Simulation summary

| Compound | Symmetry | System | Functional | Remark | Result |
|---|---|---|---|---|---|
| Cu2SiO4 | No. 141 | [001] axis strained uniaxially by +0.75% | MACE-MPA-0 (machine-learned potential) | doubtful: it relaxed to a cell whose proportions differ from the given one's by over 8% | strain energy 0.056 meV atom⁻¹; longitudinal stress in uniaxial tension (+) or compression (−) 0.207 GPa |
| ZrCd2 | No. 139 | (001) biaxial strain, ε = -3% | DFT-PBE | doubtful | strain energy 11.14 meV atom⁻¹ |